Simulation summary

Task: estimate the hybrid DFT (HSE06) result for NbGeAs3 (R3m).
Answer: volume 22.1 Å³ per atom

Task: estimate the the RPA on the rivals' mixture (on r²SCAN's orbitals) result for Au4SiSe4 (I-42m).
Answer: energy above the rivals' mixture by the RPA 55 meV per atom

Task: estimate the DFT (r2SCAN) result for ZrSiO4 (I41/amd) (remark: with a line 80% as strong at 349 cm⁻¹).
Answer: strongest Raman line above 50 cm⁻¹ 1024 cm⁻¹

Task: estimate the DFT (r2SCAN) result for Ni2H (Pnnm).
Answer: density 8.53 g/cm³, energy above competing phases 55 meV/atom, cohesive energy 3.84 eV/atom and states at Fermi level 1.25 per eV per atom